- initially bare MgO(100), then modified (O replaced by 2 F: 11.4 per nm²), recoil ejection of Mg from the surface, kick along the outward normal to the Mg atom, which has 5 Mg-F bonds to the surface and lies 0.45 Å below the highest atom, 1.41 nm² cell at 0 K, one trajectory after a recoil of 15.9 eV: r2SCAN molecular dynamics upward displacement of the Mg atom at 4.84 fs 0.54 Å, upward displacement of the Mg atom at 9.85 fs 1.08 Å, upward displacement of the Mg atom at 14.33 fs 1.52 Å, upward displacement of the Mg atom at 20.39 fs 2.06 Å, upward displacement of the Mg atom at 27.55 fs 2.59 Å, upward displacement of the Mg atom at 34.56 fs 3.03 Å